Computed values

We ran r2SCAN+rVV10 on the reaction Si-O + HBr → Si-Br + H-O of one molecule with one Si-O bond in porous OSG low-k dielectric (SiCOH) with Si:CH3 = 3:2 (represented by Si27C18O45H54) (once the molecule has reacted with one 1.64 Å bond chosen for a low TS, where the attacked Si had bonds to 3 O and 1 C, and the leaving O to 2 Si with a bond angle of 133°) (remark: the glass is a bond-switching model) and found that its distance of the departing oxygen atom from the attacked silicon atom is 3.17 Å, its Si(attacked)–Br(molecule) distance is 2.26 Å, its distance of the transferred hydrogen atom from the molecule's bromine atom is 2.35 Å and its interatomic distance between the departing O and the migrating H is 0.97 Å.